Computed values

Task: estimate the r²SCAN+rVV10 result for the (101) HfZr2Ga2 surface (P4/mbm) (11.5 Å thick film).
Answer: surface energy 2.25 J/m²

Task: estimate the TM result for the (110) TiPt2Cu surface (P4/mmm) (11.4 Å thick film) (remark: doubtful: it includes the strain energy of another functional's geometry).
Answer: surface energy 1.86 J/m²

Task: estimate the HSE06 hybrid DFT result for the (110) surface of RhCo2Ni2Al5 (P4/mmm) (8.1 Å film) (remark: doubtful: it includes the strain energy of another functional's geometry).
Answer: surface energy 1.92 J/m²

Task: estimate the DFT (PBEsol) result for the (10-10) Ag3AuSe2 surface (R32) (4.2 Å thick film).
Answer: surface energy 0.23 J/m²

Q: What does BEEF-vdW give for the (010) Ni3Sb2As2 surface (P2_1/c) (9.5 Å thick film) (remark: doubtful: it includes the strain energy of another functional's geometry)?
A: The surface energy is 0.77 J/m².

Task: estimate the HSE06 hybrid DFT result for the (100) BeZn4Se3Te2 surface (Imm2) (8.1 Å thick film).
Answer: surface energy 0.28 J/m²

Q: What does r2SCAN meta-GGA give for the (100) In5P3Sb2 surface (C2) (19.4 Å thick film)?
A: The surface energy is 0.79 J/m².

Task: estimate the optPBE-vdW result for the (001) BaSn2O3 surface (Imma) (15.4 Å thick film).
Answer: surface energy 0.36 J/m²

Q: What does r²SCAN+SOC give for the (11-20) surface of TaW3N4 (P-6m2) (5.7 Å film) (remark: doubtful: it includes the strain energy of another functional's geometry)?
A: The surface energy is 2.08 J/m².

Task: estimate the DFT (PBEsol) result for the (001) Zr3Zn2O surface (P4_132) (5.4 Å thick film).
Answer: surface energy 1.93 J/m²

Task: estimate the HSE12s result for the (10-11) VMo6 surface (R-3m) (11.2 Å thick film) (remark: doubtful: it includes the strain energy of another functional's geometry).
Answer: surface energy 3.53 J/m²

Task: estimate the r2SCAN meta-GGA result for the (110) Pt3Ni2Au surface (P4/mmm) (7.7 Å thick film) (remark: doubtful: it includes the strain energy of another functional's geometry).
Answer: surface energy 1.91 J/m²

Q: What does r2SCAN meta-GGA give for the (11-20) FrLuS2 surface (R-3m) (4.0 Å thick film)?
A: The surface energy is 0.34 J/m².

Task: estimate the HSEsol result for the (101) Hf4InSn surface (P4/mcc) (8.6 Å thick film) (remark: doubtful: it includes the strain energy of another functional's geometry).
Answer: surface energy 1.75 J/m²

Task: estimate the r2SCAN meta-GGA result for the (10-10) Mg3Y3Cu2Ga surface (P-62m) (6.4 Å thick film).
Answer: surface energy 1.29 J/m²

Task: estimate the PET-MAD-S 1.6 (machine-learned potential) result for the (010) surface of CsK2Cl3 (Immm) (9.8 Å film).
Answer: surface energy 0.12 J/m²

Q: What does HSE06 hybrid DFT give for the (110) La2ZnIn surface (P4/mmm) (13.3 Å thick film) (remark: doubtful: it includes the strain energy of another functional's geometry)?
A: The surface energy is 0.87 J/m².

Q: What does r2SCAN meta-GGA give for the (100) surface of TiAu4 (I4/m) (9.7 Å film)?
A: The surface energy is 1.65 J/m².

Q: What does r2SCAN meta-GGA give for the (11-20) BaAgSi surface (P6_3/mmc) (6.6 Å thick film)?
A: The surface energy is 0.78 J/m².

Task: estimate the r²SCAN+D4 result for the (100) MgZn2Te3 surface (I-4m2) (4.4 Å thick film).
Answer: surface energy 0.35 J/m²

Q: What does HISS give for the (11-20) KPbP surface (P6_3mc) (8.3 Å thick film) (remark: doubtful: it includes the strain energy of another functional's geometry)?
A: The surface energy is 0.47 J/m².

Task: estimate the r2SCAN meta-GGA result for the (100) AcZnAsO surface (P4/nmm) (4.1 Å thick film).
Answer: surface energy 0.83 J/m²

Task: estimate the DFT (PBEsol) result for the (11-20) CuIrS2 surface (R-3m) (14.3 Å thick film).
Answer: surface energy 1.08 J/m²

Task: estimate the DFT (PBEsol) result for the (100) AlB2P2As surface (C2) (10.3 Å thick film).
Answer: surface energy 1.32 J/m²

Task: estimate the SevenNet-0 (machine-learned potential) result for the (0001) Fe4CoAl2 surface (R-3m) (17.3 Å thick film).
Answer: surface energy 2.67 J/m²

Q: What does r2SCAN meta-GGA give for the (100) surface of Ag2SnS2Se (Cmc21) (6.1 Å film)?
A: The surface energy is 0.20 J/m².

Task: estimate the r2SCAN meta-GGA result for the (010) AgGe2As3 surface (Cc) (6.1 Å thick film).
Answer: surface energy 0.61 J/m²

Q: What does r2SCAN meta-GGA give for the (100) surface of La2Ni2Sn (P4/mbm) (11.2 Å film)?
A: The surface energy is 1.09 J/m².

Task: estimate the HSE06 hybrid DFT result for the (11-20) Hf3TiP4 surface (P3m1) (9.0 Å thick film) (remark: doubtful: it includes the strain energy of another functional's geometry).
Answer: surface energy 1.83 J/m²

Q: What does MACE-MPA-0 (machine-learned potential) give for the (100) Li2RuSnO6 surface (Pnn2) (7.4 Å thick film)?
A: The surface energy is 0.59 J/m².

Task: estimate the r2SCAN meta-GGA result for the (110) Sc5RhPd4 surface (P4/mmm) (9.2 Å thick film).
Answer: surface energy 1.34 J/m²

Q: What does r2SCAN meta-GGA give for the (010) surface of CoPt2Cu4 (Immm) (7.2 Å film)?
A: The surface energy is 1.88 J/m².